First-principles data

[HSE06] zinc-blende indium phosphide [F-43m, #216], Rh_In, lowest formation energy configuration for each q: minimum eigenvalue of the elastic dipole tensor P(q = +1), electron chemical potential at the VBM (positive for a defect that expands the host) = -9.0 eV, elastic dipole tensor, middle principal component, q = +1, EF at VBM, positive if the defect expands the lattice = -8.5 eV, largest principal value of the elastic dipole tensor in charge state +1 with the Fermi level at the VBM (positive for lattice expansion) = -3.0 eV
[HSE06] HfZrO4 [Pc], Sr on Hf's site next to a vacancy of O, an ordered alloy, in its lowest form at each charge (remark: not checked against measurements): minimum principal component of the elastic dipole tensor for q = 0 (positive = expansive) = 9.6 eV, intermediate principal elastic dipole component, charge 0 (sign convention: positive = expansive) = 11.1 eV, largest principal value of the elastic dipole tensor in charge state 0 (positive for lattice expansion) = 16.3 eV
[r2SCAN] rhombohedral LaAlO3 [R-3c], N on O's site next to a vacancy of Al, in its lowest form at each charge (remark: rough, as the host's stress is far from linear; not checked against measurements): minimum eigenvalue of the elastic dipole tensor P(q = +2), electron chemical potential at the VBM (positive for a defect that expands the host) = 4.3 eV, elastic dipole tensor, middle principal component, q = +2, EF at VBM, positive if the defect expands the lattice = 8.3 eV, largest principal value of the elastic dipole tensor in charge state +2 with the Fermi level at the VBM (positive for lattice expansion) = 13.6 eV
[DD-r²SCAN] α-gallium nitride, Fe_Ga–v_Ga complex, lowest formation energy configuration for each q (remark: the spin is unsure; not checked against measurements): minimum eigenvalue of the elastic dipole tensor P(q = -1), electron chemical potential at the VBM (positive for a defect that expands the host) = 3.1 eV, elastic dipole tensor, middle principal component, q = -1, EF at VBM, positive if the defect expands the lattice = 3.6 eV, largest principal value of the elastic dipole tensor in charge state -1 with the Fermi level at the VBM (positive for lattice expansion) = 7.3 eV
[HSE06] zinc-blende GaAs [F-43m], interstitial Pt, in its lowest form at each charge: minimum principal component of the elastic dipole tensor for q = 0 (positive = expansive) = 7.4 eV, intermediate principal elastic dipole component, charge 0 (sign convention: positive = expansive) = 7.4 eV, largest principal value of the elastic dipole tensor in charge state 0 (positive for lattice expansion) = 7.7 eV
[DD-r²SCAN] hafnium oxide (HfO2) [Pca2_1, #29], La_Hf–La_Hf complex, lowest formation energy configuration for each q (remark: not checked against measurements): minimum principal component of the elastic dipole tensor for q = 0 (positive = expansive) = 30.9 eV, intermediate principal elastic dipole component, charge 0 (sign convention: positive = expansive) = 37.6 eV, largest principal value of the elastic dipole tensor in charge state 0 (positive for lattice expansion) = 48.7 eV
[r2SCAN] α-quartz germanium dioxide [P3_121, #152], Ti_i, lowest-energy structure on the migration pathway (remark: not checked against measurements): minimum eigenvalue of the elastic dipole tensor P(q = +2), electron chemical potential at the VBM (positive for a defect that expands the host) = 1.4 eV, elastic dipole tensor, middle principal component, q = +2, EF at VBM, positive if the defect expands the lattice = 5.0 eV, largest principal value of the elastic dipole tensor in charge state +2 with the Fermi level at the VBM (positive for lattice expansion) = 9.0 eV
[DD-r²SCAN] low quartz (silica), Ga_Si–N_O complex, lowest formation energy configuration for each q (remark: the supercell may bias an open shell's anisotropy; not checked against measurements): minimum principal component of the elastic dipole tensor for q = 0 (positive = expansive) = 0.0 eV, intermediate principal elastic dipole component, charge 0 (sign convention: positive = expansive) = 2.5 eV, largest principal value of the elastic dipole tensor in charge state 0 (positive for lattice expansion) = 7.4 eV
[HSE06] B4 zinc oxide, Se_O, lowest formation energy configuration for each q (remark: not checked against measurements): minimum eigenvalue of the elastic dipole tensor P(q = +2), electron chemical potential at the VBM (positive for a defect that expands the host) = 12.7 eV, elastic dipole tensor, middle principal component, q = +2, EF at VBM, positive if the defect expands the lattice = 23.2 eV, largest principal value of the elastic dipole tensor in charge state +2 with the Fermi level at the VBM (positive for lattice expansion) = 25.4 eV
[PBEsol] wurtzite beryllium oxide [P6_3mc, #186], Zn_i, lowest-energy structure on the migration pathway (remark: a rival form or path lies close; not checked against measurements): minimum principal component of the elastic dipole tensor for q = 0 (positive = expansive) = 19.6 eV, intermediate principal elastic dipole component, charge 0 (sign convention: positive = expansive) = 24.7 eV, largest principal value of the elastic dipole tensor in charge state 0 (positive for lattice expansion) = 40.5 eV
[HSE06] hafnon (hafnium silicate), Ti_Hf–H_i complex, lowest formation energy configuration for each q (remark: the pair may not be bound; the supercell may bias an open shell's anisotropy; not checked against measurements): minimum eigenvalue of the elastic dipole tensor P(q = -2), electron chemical potential at the VBM (positive for a defect that expands the host) = -2.6 eV, elastic dipole tensor, middle principal component, q = -2, EF at VBM, positive if the defect expands the lattice = 4.3 eV, largest principal value of the elastic dipole tensor in charge state -2 with the Fermi level at the VBM (positive for lattice expansion) = 13.8 eV
[PBEsol] hexagonal La2O3 [P-3m1], interstitial Pt, in the lowest form on its migration path (remark: a rival form or path lies close; not checked against measurements): minimum principal component of the elastic dipole tensor for q = 0 (positive = expansive) = 12.1 eV, intermediate principal elastic dipole component, charge 0 (sign convention: positive = expansive) = 15.4 eV, largest principal value of the elastic dipole tensor in charge state 0 (positive for lattice expansion) = 29.0 eV
[r2SCAN] corundum (alumina), Cl_O–Ga_Al complex, lowest formation energy configuration for each q (remark: the supercell may bias an open shell's anisotropy; not checked against measurements): minimum eigenvalue of the elastic dipole tensor P(q = +2), electron chemical potential at the VBM (positive for a defect that expands the host) = 17.1 eV, elastic dipole tensor, middle principal component, q = +2, EF at VBM, positive if the defect expands the lattice = 21.7 eV, largest principal value of the elastic dipole tensor in charge state +2 with the Fermi level at the VBM (positive for lattice expansion) = 39.4 eV
[DD-r²SCAN] monoclinic ZrO2 [P21/c], Cl on O's site next to Sc on Zr's site, in its lowest form at each charge (remark: the supercell may bias an open shell's anisotropy; unreliable, as a carrier is only weakly bound; not checked against measurements): minimum eigenvalue of the elastic dipole tensor P(q = -1), electron chemical potential at the VBM (positive for a defect that expands the host) = 2.4 eV, elastic dipole tensor, middle principal component, q = -1, EF at VBM, positive if the defect expands the lattice = 9.7 eV, largest principal value of the elastic dipole tensor in charge state -1 with the Fermi level at the VBM (positive for lattice expansion) = 18.3 eV
[r2SCAN] 4H-silicon carbide, O_C–S_C complex, lowest formation energy configuration for each q (remark: not checked against measurements): minimum eigenvalue of the elastic dipole tensor P(q = +2), electron chemical potential at the VBM (positive for a defect that expands the host) = 3.0 eV, elastic dipole tensor, middle principal component, q = +2, EF at VBM, positive if the defect expands the lattice = 11.8 eV, largest principal value of the elastic dipole tensor in charge state +2 with the Fermi level at the VBM (positive for lattice expansion) = 31.7 eV
[HSE06] diamond-cubic germanium, Rh_Ge, lowest formation energy configuration for each q (remark: the spin is unsure): minimum eigenvalue of the elastic dipole tensor P(q = -1), electron chemical potential at the VBM (positive for a defect that expands the host) = -8.6 eV, elastic dipole tensor, middle principal component, q = -1, EF at VBM, positive if the defect expands the lattice = -6.8 eV, largest principal value of the elastic dipole tensor in charge state -1 with the Fermi level at the VBM (positive for lattice expansion) = 8.2 eV
[r2SCAN] diamond (carbon), Sn_C–v_C complex, lowest formation energy configuration for each q: minimum eigenvalue of the elastic dipole tensor P(q = -1), electron chemical potential at the VBM (positive for a defect that expands the host) = 1.7 eV, elastic dipole tensor, middle principal component, q = -1, EF at VBM, positive if the defect expands the lattice = 42.1 eV, largest principal value of the elastic dipole tensor in charge state -1 with the Fermi level at the VBM (positive for lattice expansion) = 48.8 eV
[HSE06] cubic boron nitride, C_N–Si_B complex, lowest formation energy configuration for each q (remark: not checked against measurements): minimum principal component of the elastic dipole tensor for q = 0 (positive = expansive) = 21.1 eV, intermediate principal elastic dipole component, charge 0 (sign convention: positive = expansive) = 21.1 eV, largest principal value of the elastic dipole tensor in charge state 0 (positive for lattice expansion) = 21.7 eV
[r2SCAN] bixbyite indium oxide, N_O–Zr_In complex, lowest formation energy configuration for each q (remark: the pair may not be bound; not checked against measurements): minimum eigenvalue of the elastic dipole tensor P(q = +2), electron chemical potential at the VBM (positive for a defect that expands the host) = 0.9 eV, elastic dipole tensor, middle principal component, q = +2, EF at VBM, positive if the defect expands the lattice = 4.8 eV, largest principal value of the elastic dipole tensor in charge state +2 with the Fermi level at the VBM (positive for lattice expansion) = 9.1 eV
[DD-r²SCAN] silicon-I, S_Si–N_i complex, lowest formation energy configuration for each q: minimum eigenvalue of the elastic dipole tensor P(q = +1), electron chemical potential at the VBM (positive for a defect that expands the host) = -0.9 eV, elastic dipole tensor, middle principal component, q = +1, EF at VBM, positive if the defect expands the lattice = 1.2 eV, largest principal value of the elastic dipole tensor in charge state +1 with the Fermi level at the VBM (positive for lattice expansion) = 19.3 eV
[HSE06] beta-silicon nitride, C_N–Mg_Si complex, lowest formation energy configuration for each q (remark: the supercell may bias an open shell's anisotropy; not checked against measurements): minimum principal component of the elastic dipole tensor for q = 0 (positive = expansive) = 3.7 eV, intermediate principal elastic dipole component, charge 0 (sign convention: positive = expansive) = 16.4 eV, largest principal value of the elastic dipole tensor in charge state 0 (positive for lattice expansion) = 24.5 eV
[DD-r²SCAN] anatase TiO2 [I41/amd], Al on Ti's site next to Y on Ti's site, in its lowest form at each charge (remark: not checked against measurements): minimum eigenvalue of the elastic dipole tensor P(q = -2), electron chemical potential at the VBM (positive for a defect that expands the host) = 13.2 eV, elastic dipole tensor, middle principal component, q = -2, EF at VBM, positive if the defect expands the lattice = 19.3 eV, largest principal value of the elastic dipole tensor in charge state -2 with the Fermi level at the VBM (positive for lattice expansion) = 20.1 eV
[r2SCAN] rock-salt magnesium oxide, Re_Mg, lowest formation energy configuration for each q (remark: the supercell may bias an open shell's anisotropy; not checked against measurements): minimum principal component of the elastic dipole tensor for q = 0 (positive = expansive) = 3.1 eV, intermediate principal elastic dipole component, charge 0 (sign convention: positive = expansive) = 3.1 eV, largest principal value of the elastic dipole tensor in charge state 0 (positive for lattice expansion) = 5.1 eV
[r2SCAN] zinc-blende GaP [F-43m], Cd on Ga's site next to Si on Ga's site, in its lowest form at each charge (remark: not checked against measurements): minimum principal component of the elastic dipole tensor for q = 0 (positive = expansive) = 2.4 eV, intermediate principal elastic dipole component, charge 0 (sign convention: positive = expansive) = 2.9 eV, largest principal value of the elastic dipole tensor in charge state 0 (positive for lattice expansion) = 3.1 eV